Computed values

crystal & space group & case & theory & remark & result \\
\hline
wurtzite CdS & - & uniaxial [0001] strain of +3%, laterally clamped & r²SCAN & - & strain-induced change in total energy 5.858 meV/atom; axial stress under uniaxial loading (tensile positive) 2.744 GPa \\
ordered InP$_{0.8}$Sb$_{0.2}$ & I-4m2, tetragonal & biaxially strained by -3% in the (001) plane & GFN1-xTB (tight binding) & - & strain-induced change in total energy 11.36 meV/atom; average in-plane normal stress (+ tensile, − compressive) -2.163 GPa \\
CdHgSTe & Cm & +1.2% shear strain between [010] and [001] & PBEsol & - & strain-induced change in total energy 0.209 meV/atom; τ 0.190 GPa \\
ordered In$_{0.25}$Al$_{0.75}$P$_{0.5}$As$_{0.5}$ & R3m, rhombohedral & biaxially strained by -1% in the (0001) plane & SevenNet-0 (machine-learned potential) & - & strain-induced change in total energy 2.013 meV/atom; average in-plane normal stress (+ tensile, − compressive) -1.391 GPa \\
ordered Mg$_{0.75}$Cd$_{0.25}$Te & P-43m, cubic & -1.5% [111] uniaxial strain & WC & - & strain-induced change in total energy 1.052 meV/atom; axial stress under uniaxial loading (tensile positive) -0.648 GPa \\
CaMg$_{5}$As$_{4}$ & P-3m1, trigonal & biaxially strained by -4.5% in the (10-10) plane & PBEsol & - & strain-induced change in total energy 29.75 meV/atom; average in-plane normal stress (+ tensile, − compressive) -5.114 GPa \\
Y$_{2}$ZrP$_{3}$ & I4/mmm, tetragonal & biaxially strained by +1% in the (001) plane & PET-OMat-S (machine-learned potential) & - & strain-induced change in total energy 3.267 meV/atom; average in-plane normal stress (+ tensile, − compressive) 2.424 GPa \\
HfRuIrAl & F-43m, cubic & +2% [111] uniaxial strain & r²SCAN & - & strain-induced change in total energy 5.760 meV/atom; axial stress under uniaxial loading (tensile positive) 6.042 GPa \\
TaNiGa & F-43m, cubic & biaxially strained by +1% in the (001) plane & MS-PBEl & - & strain-induced change in total energy 3.006 meV/atom; average in-plane normal stress (+ tensile, − compressive) 3.271 GPa \\
MgCu$_{2}$HfTe$_{4}$ & I-42m, tetragonal & biaxially strained by -1% in the (001) plane & PBEsol & - & strain-induced change in total energy 0.902 meV/atom; average in-plane normal stress (+ tensile, − compressive) -0.500 GPa \\
RbSiH2 & C2 & +1% biaxial strain in the (100) plane & PBEsol & - & strain-induced change in total energy 0.278 meV/atom; average in-plane normal stress (+ tensile, − compressive) 0.193 GPa \\
NaBrF2 & P63/mmc & -0.5% uniaxial strain along [0001] & r²SCAN & - & strain-induced change in total energy 0.080 meV/atom; axial stress under uniaxial loading (tensile positive) -0.281 GPa \\
CuNiGe3O8 & Cm & -0.75% biaxial strain in the (100) plane & PET-OMat-S (machine-learned potential) & - & strain-induced change in total energy 1.420 meV/atom; average in-plane normal stress (+ tensile, − compressive) -2.861 GPa \\
AgCu$_{2}$I$_{4}$ & P-42m, tetragonal & biaxially strained by +1.2% in the (001) plane & PBEsol & - & strain-induced change in total energy 0.729 meV/atom; average in-plane normal stress (+ tensile, − compressive) 0.335 GPa \\
SrH$_{2}$PbO$_{2}$BrCl & Cm, monoclinic & +2% [100] uniaxial strain & PET-OMat-S (machine-learned potential) & - & strain-induced change in total energy 0.522 meV/atom; axial stress under uniaxial loading (tensile positive) 0.366 GPa \\
Hf$_{2}$Mn$_{3}$Fe & R-3m, rhombohedral & +2% [0001] uniaxial strain & HSE06 & doubtful & strain-induced change in total energy 4.220 meV/atom; axial stress under uniaxial loading (tensile positive) 3.619 GPa \\
MgZn$_{5}$S$_{3}$Se$_{3}$ & P3m1, trigonal & biaxially strained by +2.4% in the (0001) plane & OFR2 & - & strain-induced change in total energy 10.28 meV/atom; average in-plane normal stress (+ tensile, − compressive) 3.170 GPa \\
Ge7Si & Cm & +2.25% shear strain between [100] and [010] & r²SCAN & - & strain-induced change in total energy 1.702 meV/atom; τ 1.080 GPa \\
HfTi$_{2}$SiC$_{4}$ & P3m1, trigonal & biaxially strained by +1.6% in the (0001) plane & r²SCAN & - & strain-induced change in total energy 5.260 meV/atom; average in-plane normal stress (+ tensile, − compressive) 3.960 GPa \\
Se4O9 & R-3 & -1% biaxial strain in the (0001) plane & r2SCAN+D3(BJ) & - & strain-induced change in total energy 0.784 meV/atom; average in-plane normal stress (+ tensile, − compressive) -0.981 GPa \\
ordered BeMgSe$_{1.5}$Te$_{0.5}$ & R3m, rhombohedral & +1% [1-100] uniaxial strain & LDA & - & strain-induced change in total energy 0.456 meV/atom; axial stress under uniaxial loading (tensile positive) 0.671 GPa \\
Al$_{2}$Te$_{5}$ & Cmc2$_{1}$, orthorhombic & biaxially strained by +2% in the (001) plane & LDA & - & strain-induced change in total energy 4.281 meV/atom; average in-plane normal stress (+ tensile, − compressive) 1.060 GPa \\
CsRbLiRhBr6 & P3m1 & +1.5% biaxial strain in the (11-20) plane & PET-OMAD-S (machine-learned potential) & - & strain-induced change in total energy 0.971 meV/atom; average in-plane normal stress (+ tensile, − compressive) 0.326 GPa \\
AgAuS & P21/m & +2% biaxial strain in the (100) plane & rVV10 & - & strain-induced change in total energy 3.330 meV/atom; average in-plane normal stress (+ tensile, − compressive) 1.090 GPa \\
InGa3P3Sb & R3m & -0.5% biaxial strain in the (0001) plane & SevenNet-0 (machine-learned potential) & - & strain-induced change in total energy 0.351 meV/atom; average in-plane normal stress (+ tensile, − compressive) -0.478 GPa \\
Pt2Mo-type VNi2 & Immm & +3% uniaxial strain along [001] & MEAM (force field) & - & strain-induced change in total energy 8.020 meV/atom; axial stress under uniaxial loading (tensile positive) 6.962 GPa \\
Ba$_{2}$ReH$_{7}$ & Cm, monoclinic & biaxially strained by +1.6% in the (001) plane & vdW-DF3-opt2 & - & strain-induced change in total energy 1.607 meV/atom; average in-plane normal stress (+ tensile, − compressive) 1.200 GPa \\
RbBrF2 & P63/mmc & -1% biaxial strain in the (0001) plane & LDA & - & strain-induced change in total energy 0.290 meV/atom; average in-plane normal stress (+ tensile, − compressive) -0.188 GPa \\
K$_{2}$Li$_{2}$TiSe$_{4}$ & C222, orthorhombic & [100], [001] shear strain component = +1.5% & PBEsol & - & strain-induced change in total energy 0.218 meV/atom; τ 0.177 GPa \\
FeSi-type RuSi & P213 & +2.25% biaxial strain in the (001) plane & PBEsol & - & strain-induced change in total energy 12.13 meV/atom; average in-plane normal stress (+ tensile, − compressive) 6.636 GPa \\
SnSi$_{2}$ & I-4m2, tetragonal & biaxially strained by +1% in the (001) plane & GFN1-xTB (tight binding) & - & strain-induced change in total energy 1.426 meV/atom; average in-plane normal stress (+ tensile, − compressive) 0.902 GPa \\
LiAgGa$_{2}$Te$_{4}$ & I-4, tetragonal & +3.6% [110] uniaxial strain & r²SCAN & - & strain-induced change in total energy 4.606 meV/atom; axial stress under uniaxial loading (tensile positive) 1.324 GPa \\